compound, symmetry, system, theory, QTAIM charge of a single Ge atom 1.5 Å away from the defect centre [e], QTAIM charge of a single Ge atom 2.0 Å away from the defect centre [e], QTAIM charge of a single Ge atom 2.8 Å away from the defect centre [e], mean Bader charge on 2 Ge atoms at 3.0 Å from the defect centre [e], QTAIM charge of a single Ge atom 3.5 Å away from the defect centre [e], mean Bader charge on 2 Ge atoms at 3.6 Å from the defect centre [e]
diamond-cubic Ge, "Fd-3m, cubic", "interstitial oxygen complexed with interstitial fluorine, at the measured lattice, charge -1", DFT-r2SCAN, 0.84, 0.59, 0.18, 0.03, 0.02, -0.01